Crystal & Symmetry & System & Functional & Remark & Result \\
\hline
Cs$_2$SeF$_4$Cl$_2$ & I4/m & S$_{Cl}$ defect, 1 in 8 & r²SCAN & - & net spin moment of the cell 1 μB; largest spin moment on one atom 0.277 μB \\
CaS$_2$ & Immm & - & MACE-MPA-0 (machine-learned potential) & - & shear modulus (Hill average) 16.51 GPa; Young's modulus (Hill average) 44.22 GPa; Poisson's ratio (Hill average) 0.339; longitudinal speed of sound in a polycrystal 5.282 km/s; transverse speed of sound in a polycrystal 2.606 km/s; elastic Debye temperature 303.2 K \\
Mg2NiAg & Fm-3m & neutral Ni vacancy, 32-atom cell, from the pure elements & HSE06 & doubtful: it includes the strain energy of another functional's geometry & formation energy 0.27 eV \\
AlIn$_2$Ga$_3$As$_2$Sb$_4$ & C222 & - & HSE06 & - & density of states within about 0.4 eV of the Fermi level 0.333 states/eV per atom \\
LiAg$_3$Cl$_4$ & I$\bar{4}$2m & - & PET-OMAD-S (machine-learned potential) & - & elastic constant C44 3.67 GPa; Poisson's ratio (Hill average) 0.453; longitudinal speed of sound in a polycrystal 3.012 km/s; transverse speed of sound in a polycrystal 0.883 km/s; elastic Debye temperature 103.9 K \\
Cs$_2$TcBr$_6$ (110) & Fm$\bar{3}$m & 14.8 Å film & r²SCAN+SOC & doubtful: it includes the strain energy of another functional's geometry & surface energy 0.12 J/m² \\
Ti3TaCoAl5 & P4mm & - & HSE06 & doubtful: it includes the strain energy of another functional's geometry & formation energy -0.41 eV per atom \\
Rb2SnBrCl5 & I4mm & - & r²SCAN & - & mean electron effective mass 0.49 electron masses \\